First-principles data

Q: What does r²SCAN give for a dilute Sn impurity in ordered TiGe0.5Si1.5 (Pmmn, no. 59)?
A: The solution enthalpy ΔH_sol of tin is 1.22 eV, the Sn solution enthalpy at saturation is 1.22 eV and the misfit volume of Sn is 10.2 Å3.

Task: estimate the r2SCAN+rVV10 result for β-silver(I) selenide.
Answer: formation enthalpy -0.12 eV atom⁻¹
In experiments on it, the formation enthalpy is -37.67 kJ/mol.